| crystal | symmetry | system | theory | remark | mean lattice thermal conductivity in r2SCAN+U at 300 K [W/(m K)] | lattice thermal conductivity in its worst direction at 300 K by the Boltzmann equation in r2SCAN+U [W/(m K)] | ratio of the best direction's lattice thermal conductivity to the worst's at 300 K by the Boltzmann equation in r2SCAN+U |
|---|---|---|---|---|---|---|---|
| Ni6PtO8 | Fm-3m | temperature: 300 | Boltzmann equation in r²SCAN+U | without scattering by spins | 17.3 | 17.28 | 1.00 |
| MnAlAsO6 | P312 | temperature: 300 | Boltzmann equation in r²SCAN+U | without scattering by spins | 21.4 | 16.74 | 1.42 |